Computed values

## Ru(C₂H₅)Cl₃* dissociation into RuCl₃* and C₂H₅* on the Al/Ru-terminated RuAl(110) surface
r2SCAN+rVV10//rev-vdW-DF2 results
remark: the same calculation in rev-vdW-DF2 missed its lab check; the slab's lower magnetic state isn't used; further bonds break past the saddle
energy barrier for the surface reaction from the adsorbed initial state: 0.60 eV

## reaction Rh(acac)(cod)* → Rh(CH3C(O)CHC(CH2)O)(cod)* + H* on Rh(100), acac: acetylacetonate, cod: 1,5-cyclooctadiene
RPBE//rev-vdW-DF2 results
energy barrier for the surface reaction from the adsorbed initial state: 0.88 eV
transition-state energy referenced to the vapour-phase reactant: 0.90 eV

## H-transfer step from adsorbed CH₃CH₂C(O)CHCCCH to the Ir(100) surface, CH₃CH₂C(O)CHCCCH* → CH₂CH₂C(O)CHCCCH* + H*
optB88-vdW//rev-vdW-DF2 results
remark: the same calculation in rev-vdW-DF2 missed its lab check
energy barrier for the surface reaction from the adsorbed initial state: 0.52 eV

## reaction Ru(CH2CHCHCH2)(PhEt)* → Ru(CH2CHCHCH)(PhEt)* + H* on Ru(0001) precovered with 5.0 O per nm², 1.59 nm² cell, PhEt: ethylbenzene
RPBE//rev-vdW-DF2 results
remark: a pose with a barely broken bond is lower; an adsorbed state may be short-lived; the reactant is unbound in this method, so this means little
energy barrier for the surface reaction from the adsorbed initial state: 0.56 eV